* zinc-blende aluminum nitride, Ti substituting for Al: r2SCAN with HSE06 band edges (remark: further charges may be stable) unpaired-spin count for q = +1 0.00, unpaired-spin count for q = 0 1
* chalcopyrite BeSiN2 (I-42d), V on Be's site: r2SCAN with HSE06 band edges unpaired-spin count for q = +3 0.00, unpaired-spin count for q = +2 1, unpaired-spin count for q = +1 2, unpaired-spin count for q = 0 3
* Nb<sub>2</sub>O<sub>2</sub>(SO<sub>4</sub>)<sub>3</sub> (Pna2<sub>1</sub>), Li interstitial: r2SCAN with HSE06 band edges unpaired-spin count for q = +1 0.00, unpaired-spin count for q = 0 1
* AlTaO<sub>4</sub> (aluminum tantalate) (I4<sub>1</sub>md), Ta vacancy defect: r2SCAN with HSE06 band edges (remark: further charges may be stable) unpaired-spin count for q = -5 0.00
* ordered Sc<sub>0.25</sub>Al<sub>0.75</sub>N (Cm), Sc-on-Al antisite defect, site 2a at 0.75 0 0.42: r2SCAN with HSE06 band edges unpaired-spin count for q = 0 0.00, unpaired-spin count for q = -1 1
* SnTe<sub>3</sub>O<sub>8</sub> (Ia-3), Sb substituting for Te: r2SCAN with HSE06 band edges unpaired-spin count for q = +1 0.00, unpaired-spin count for q = 0 1, unpaired-spin count for q = -1 0.00
* BaZrN2 (P4/nmm), interstitial N: r2SCAN with HSE06 band edges unpaired-spin count for q = +2 1, unpaired-spin count for q = +1 2, unpaired-spin count for q = 0 1, unpaired-spin count for q = -1 0.00
* Sr<sub>2</sub>ScSbO<sub>6</sub> (P2<sub>1</sub>/c), O vacancy defect, site 4e at 0.31 0.23 0.03: r2SCAN with HSE06 band edges (remark: further charges may be stable) unpaired-spin count for q = +2 0.00, unpaired-spin count for q = +1 1, unpaired-spin count for q = 0 0.00
* AgMoO<sub>2</sub>(PO<sub>4</sub>) (P2<sub>1</sub>/c), Cd substituting for Ag, site 4e at 0.37 0.7 0.86: r2SCAN with HSE06 band edges (remark: further charges may be stable) unpaired-spin count for q = +1 0.00, unpaired-spin count for q = 0 1
* Al<sub>4</sub>(P<sub>2</sub>S<sub>6</sub>)<sub>3</sub> (C2), As substituting for S, site 4c at 0.08 0.18 0.23: r2SCAN+rVV10 with HSE06 band edges unpaired-spin count for q = +1 0.00, unpaired-spin count for q = 0 1, unpaired-spin count for q = -1 0.00
* stannite Cu2ZnSiTe4 (I-42m), Si vacancy: r2SCAN+rVV10 with HSE06 band edges unpaired-spin count for q = +1 1, unpaired-spin count for q = -2 0.00, unpaired-spin count for q = -3 1, unpaired-spin count for q = -4 0.00
* niobium molybdenum oxide (Nb<sub>2</sub>MoO<sub>8</sub>) (P1), W substituting for Nb, site 1a at 0 0 0: r2SCAN with HSE06 band edges (remark: further charges may be stable) unpaired-spin count for q = +1 0.00, unpaired-spin count for q = 0 1
* CaZrV2O8 (I-4m2), Li on Ca's site: r2SCAN with HSE06 band edges unpaired-spin count for q = +2 1, unpaired-spin count for q = +1 0.00, unpaired-spin count for q = 0 1, unpaired-spin count for q = -1 0.00
* Zn3P2S8 (P-4n2), Li on Zn's site, site 2a at 0 0 0: r2SCAN with HSE06 band edges (remark: further charges may be stable) unpaired-spin count for q = 0 1, unpaired-spin count for q = -1 0.00
* Ba<sub>3</sub>Al(BO<sub>3</sub>)<sub>3</sub> (R-3), Ba vacancy defect: r2SCAN with HSE06 band edges unpaired-spin count for q = -1 1, unpaired-spin count for q = -2 0.00
* magnesium zirconium nitride (MgZrN<sub>2</sub>) (R-3m), Ni substituting for Zr: r2SCAN with HSE06 band edges (remark: further charges may be stable) unpaired-spin count for q = 0 0.00, unpaired-spin count for q = -1 1, unpaired-spin count for q = -2 2
* CdZnO2 (Pna21), Cd vacancy: r2SCAN with HSE06 band edges unpaired-spin count for q = +1 1, unpaired-spin count for q = 0 0.00, unpaired-spin count for q = -1 1, unpaired-spin count for q = -2 0.00
* Sr2ScGaS5 (Cmc21), Sc on Ga's site: r2SCAN with HSE06 band edges (remark: further charges may be stable) unpaired-spin count for q = +4 0.00, unpaired-spin count for q = +1 1, unpaired-spin count for q = 0 0.00
* RTP (rubidium titanyl phosphate), H interstitial: r2SCAN with HSE06 band edges unpaired-spin count for q = +1 0.00, unpaired-spin count for q = 0 1
* gold scandium oxide (Au<sub>3</sub>ScO<sub>6</sub>) (P-1), Zr substituting for Sc: r2SCAN with HSE06 band edges (remark: further charges may be stable) unpaired-spin count for q = +1 0.00, unpaired-spin count for q = 0 1
* chalcopyrite cadmium tin arsenide, Cd-on-Sn antisite defect: r2SCAN+rVV10 with HSE06 band edges (remark: further charges may be stable) unpaired-spin count for q = -1 1, unpaired-spin count for q = -2 0.00
* ordered Ga<sub>1.5</sub>Al<sub>0.5</sub>O<sub>3</sub> (R-3), Mg substituting for Al: r2SCAN with HSE06 band edges unpaired-spin count for q = +1 0.00, unpaired-spin count for q = 0 1, unpaired-spin count for q = -1 0.00
* zirconium platinum gallium antimonide (Zr<sub>2</sub>Pt<sub>2</sub>GaSb) (I-42d), N substituting for Sb: r2SCAN with HSE06 band edges unpaired-spin count for q = 0 0.00, unpaired-spin count for q = -1 1, unpaired-spin count for q = -2 0.00, unpaired-spin count for q = -3 1, unpaired-spin count for q = -4 0.00
* brownmillerite-type Sr<sub>2</sub>In<sub>2</sub>O<sub>5</sub>, vanadium substituting for In, site 4b at 0.25 0.56 0.03: r2SCAN with HSE06 band edges (remark: further charges may be stable) unpaired-spin count for q = +2 0.00, unpaired-spin count for q = +1 1